At the LAK on r2SCAN geometries level, an In atom (bonded to 6 O at 2.10 to 2.36 Å) in amorphous In-Ga oxide (In:Ga = 1:5) (defect-free, quenched sample 5) (remark: such values missed their lab check, which had only other elements; a learned potential made the glass) shows a quadrupole coupling C_Q of ¹¹⁵In of 184 MHz. According to PBE0-D3(BJ) on r2SCAN+rVV10 geometries, one N2 molecule in amorphous phase of CaMgSi2O6 (remark: not checked against measurements; a learned potential made the glass; in some cells a lower path may be missing) has a barrier to permeation (highest point of the easiest path through the glass, relative to the free gas, median over 5 cells) of 2.02 eV and a barrier to diffusion (highest point of the easiest path through the glass, relative to the lowest site, median over 5 cells) of 2.13 eV. At the RPBE on rescaled r2SCAN geometries level, a freestanding 1.27 nm thick membrane with (110) surface orientation, made of AlTi (P4/mmm) (hkl of the four-atom cell, 9 atomic planes, Al/Al terminations, at 300 K, transport direction [001]) (remark: not checked against measurements; a lower magnetic state may have been missed) shows a ballistic conductance per width (Fermi level shifted by -0.2 eV) of 9.54 G₀/nm, a ballistic conductance per width (Fermi level shifted by -0.1 eV) of 9.33 G₀/nm, a ballistic conductance per width (Fermi level shifted by +0.1 eV) of 8.53 G₀/nm and a ballistic conductance per width (Fermi level shifted by +0.2 eV) of 9.92 G₀/nm. According to vdW-DF2, AsH3 adsorbed on bare Cu(100) (coverage 0.99 per nm², intact) has a shortest bond from adsorbate As to surface Cu of 2.59 Å. At the r2SCAN on r2SCAN+rVV10 geometries level, a C atom (in C8H25HfN4; bonded to 3 H and N; one of 8 alike) of reacted Hf(NMe2)4 (turned into C8H25HfN4 (with H from the slab, on N and O)) on aminated monoclinic HfO2(001) with 3.8 × 10¹⁴ cm⁻² bridging NH2 and 3.8 × 10¹⁴ cm⁻² bridging OH (areal coverage of 0.95 per square nanometer) (remark: the surface is metastable, as it has a lower form; other products may be lower) shows a Bader charge of C (ground state) of 0.37 e, a Bader charge of C (with the core hole, counting its charge) of -0.77 e, an adsorbate's gain of Bader electrons with the core hole (which overstates the charge transfer) of 0.13 and a range of the initial-state C 1s shifts over the like atoms (highest less lowest) of 0.62 eV. According to LDA on r2SCAN+rVV10 geometries, a polar Pca2_1 Hf0.5Zr0.5O2(001) slab between the N faces of two TiN(111) electrodes shorted together (8 cation planes thick, ordered alloy, rock-salt TiN strained to fit the film, abrupt single-domain model, polarization counted from cubic fluorite, with 1/2 O added for each outermost cation at its top interface, at the top electrode) (remark: the same calculation in r2SCAN+rVV10 missed its lab check; an electrode reconstructed; includes any change in the interface's bonding) has a change in the electron barrier on polarization switching (pointing away from the electrode minus toward it) of 0.46 eV. At the DD-PBE0 on HSE06 geometries level, interstitial Au in wurtzite GaN (P63mc) (charge +2, spin 1/2, about Cs symmetry, nucleus: N with 2 Ga at 1.89 Å and 1 Au at 1.90 Å, with the most spin) shows an isotropic ¹⁴N hyperfine coupling a of 25.7 MHz, an axial ¹⁴N hyperfine coupling b (A∥ = a + 2b) of 34.8 MHz, a quadrupole coupling eQVzz/h of ¹⁴N of 3.53 MHz and a net spin on the atom (in its Voronoi cell) of 0.712 electrons. According to HSE06, a Mo-on-Ga substitution in AsGa (total spin moment of 2 μB in the +1 charge state and 1 μB in the 0 charge state) (remark: the spin is unsure; such values missed their lab check) has a relaxation energy (charge +1, from the geometry of charge 0) of 0.07 eV, a Huang Rhys factor (charge +1, from the geometry of charge 0) of 3.3, an effective phonon energy (charge +1, along the +1/0 configuration coordinate) of 20 meV, a relaxation energy (charge 0, from the geometry of charge +1) of 0.07 eV, a Huang Rhys factor (charge 0, from the geometry of charge +1) of 3.3 and an effective phonon energy (charge 0, along the +1/0 configuration coordinate) of 20 meV. According to r2SCAN+rVV10 with HSE06 band edges, a Ta interstitial in cristobalite-like GeSe2 (I-42d) (remark: a lower state may be missing; a charge may not be stable) has a zero phonon line (hole capture at charge 0) of 1.19 eV, a relaxation energy (hole capture at charge 0) of 0.20 eV and an emission width at 300 K (hole capture at charge 0) of 0.25 eV. At the ωB97M-V/SMD//B3LYP-D4 with no outer waters and a literature proton hydration energy level, the ionization equilibrium [Ru(C10H12N2O8)(H2O)]⁻ ⇌ H⁺ + [Ru(C10H12N2O8)(OH)]²⁻ in water (ligand, in any protonation state: ethylenediaminetetraacetate) (remark: this method missed its lab check; the method's mean absolute error on like measurements is 4.1 log units) shows a pKa at 25 °C of 8.7 and a standard Gibbs energy of reaction at 25 °C of 49.8 kJ/mol. At the LC-ωPBE-D3(BJ)/SMD//B3LYP-D4 level, oxidation of the Si(OH)3-H Si-H bond by H2O2 in F⁻-containing aqueous solution (3 additional explicit water molecules, 1 M preassociated etchant, stepwise oxidation) (remark: this method missed its lab check) shows a Gibbs energy of the reactant complex relative to the separated reactants (25 °C) of 5.5 kJ/mol, a Gibbs energy of the first transition state relative to the separated reactants (Si-O forms and 3 H transfers, 25 °C) of 79.5 kJ/mol, a Gibbs energy of the intermediate relative to the separated reactants (adduct, 25 °C) of 54.9 kJ/mol, a Gibbs energy of the second transition state relative to the separated reactants (H-O forms, Si-H breaks, O-O breaks and H transfer, 25 °C) of 122.6 kJ/mol and a Gibbs energy of the product complex relative to the separated reactants (25 °C) of -441.8 kJ/mol. According to PBEsol, the band of the O-H stretch of OH bonded to Ir and Si (one mode per cell) at the reacting site after the step O-H* + Ir(EtCp)(cod) → O-Ir(cod)* + EtCpH (cod = 1,5-cyclooctadiene) on α-cristobalite SiO2(101) with 4.9 single silanols per nm² (1.6 nm² cell) (remark: such values missed their lab check in r2SCAN+rVV10; another conformer than in r2SCAN+rVV10; the product may have lower forms) has a harmonic wavenumber of 3377 cm-1. At the HSE06 on r2SCAN+rVV10 geometries level, Hf0.5Zr0.5O2 with the tetragonal P42/nmc structure (epitaxial constraint: polar phase (101), biaxial strain +2%, orientation of lowest energy for this phase, 1 SQS, Hf16Zr16O64) (remark: not checked against measurements; the tetragonal cell is distorted, and is tetragonal only on average) shows a highest filled level relative to the polar Pca21 film's (aligned at the anions) of -0.21 eV and a lowest empty level relative to the polar Pca21 film's (aligned at the anions) of 0.12 eV. According to r2SCAN+rVV10 on r2SCAN geometries, an extra Ag atom in ordinary-density amorphous SiO2 built by bond switching (charge state 0, ground-state site in each structural model, averaged over models) (remark: not checked against measurements; the glass is a bond-switching model) has a solution energy (against bulk Ag) of 2.64 eV and a solution energy (against a free Ag atom) of -0.53 eV. According to HSE06, N on O's site near the interface of amorphous Al2O3 on amorphous InGaZnO4 (0.6 Å into the amorphous InGaZnO4 from interface 2, at a site bonded to 1 Al + 1 Ga + 1 In) (remark: one site in one model; a metastable level; the glass itself may hold the carrier; includes a wider rearrangement of the stack; not converged with the cell's size; an unsure charge correction; this method missed its lab check; includes rebonding) has a mass-weighted displacement ΔQ between the charge states (+2/+1) of 16.8 amu^½ Å. At the LAK on r2SCAN geometries level, heavily doped β-Ga2O3 (C2/m) in which Ti occupies 1.67% of the Ga positions (N_Ti = 6.3×10²⁰ cm⁻³) (charge-neutral periodic doping, site bonded to 6 oxygen atoms, cell fixed to the undoped r2SCAN lattice, no spin-orbit interaction) (remark: not checked against measurements; dopant states pin the Fermi level, so the carrier count is an estimate) shows a share of the conduction band edge on Ti of 2.5 % and a spin splitting of the conduction band edge (minority minus majority) of 0.009 eV.